Calculated properties

We ran rVV10 on rhombohedral CuSnS₃ [R-3] (under uniaxial strain of -1.5% in the [0001] direction) (remark: without LO-TO splitting) and found that its highest optical phonon frequency at Γ is 321 cm⁻¹.